[r2SCAN meta-GGA] AlZn2Sr2 (Immm): incompressibility = 34 GPa
[r2SCAN meta-GGA] Cu2SnTe3 (Imm2), (101) surface: surface energy σ = 0.29 J m-2